When Na3AsSe3 [P213] ((001)-plane biaxial strain: -2.4%) is calculated with DFT (PBEsol), the mass per unit volume is 3.808 g/cm3, the nearest-neighbor distance averaged over all atoms is 2.634 Å, the distance from selenium to the closest atom in its first coordination shell is 2.418 Å, the maximum first-shell Se–neighbour separation r_max is 2.420 Å and the out-of-plane strain ε⊥ for the (001) orientation is 2.067 %.
We ran DFT (r2SCAN) on B1 hafnium carbide and found that its mass per unit volume is 12.71 g/cm3, its nearest-neighbor distance averaged over all atoms is 2.317 Å, its unit-cell edge length a is 4.634 Å and its Hf-site bond length averaged over the 6 nearest neighbours is 2.317 Å. In the lab, HfC (Fm-3m) shows a density of 12.6 g/cm³ (NaCl type) and a = 4.644 Å (NaCl type).